DFT results

| Formula | Case | Theory | Remark | Result |
|---|---|---|---|---|
| corundum (Al2O3) | Ag interstitial (Ag(i)), charge +2, spin 1/2, about Ci symmetry, nucleus: Al with 6 O at 1.79 to 2.10 Å, 2.3 Å from the atom with the most spin, mean of 2 alike | DD-PBE0 on HSE06 geometries | - | ²⁷Al quadrupolar coupling constant -0.92 MHz; net unpaired spin inside the atomic Voronoi polyhedron -0.007 electrons |
| wurtzite AlN | B-O pair (BAl–ON), charge 0, spin 1/2, about Cs symmetry, nucleus: Al with 4 N at 1.87 to 1.92 Å, 3.09 Å from the atom with the most spin, mean of 2 alike | DD-PBE0 on HSE06 geometries | the sign means little, as η is near 1 | ²⁷Al quadrupolar coupling constant -2.40 MHz |